DFT results

formula; symmetry; case; functional; remark; result
AlN; -; As-for-Al substitution (As_Al), -2 charge state, As relaxed off-center, excluding scattering by free carriers, orientationally averaged; PBEsol (partly with r²SCAN force constants) + T-matrix and Boltzmann transport; "the same calculation in r2SCAN missed its lab check on dopants that give free carriers; the defect's scattering is probably a little low; rough, as it's largely extrapolated to long waves; from a small supercell, whose images affect the defect strongly"; lattice part of the thermal conductivity at 300 K with 1 × 10²¹ defects per cm³ 23.8 W/mK
3C-SiC; F-43m; Ca-for-Si substitution (Ca_Si), charge state -1, 1 unpaired electron, free-carrier scattering neglected, defect concentration 1 × 10²⁰ cm⁻³; HSE06 (partly with r²SCAN force constants) + T-matrix and Boltzmann transport; "the same calculation in r2SCAN missed its lab check on dopants that give free carriers; the defect's scattering is probably a little low; leaves out scattering by the defect's spin or reorientation; may not be converged in the phonon mesh; from a small supercell, whose images affect the defect strongly"; LTC at 300 K with the defect modelled solely by changes in interatomic force constants 233 W/mK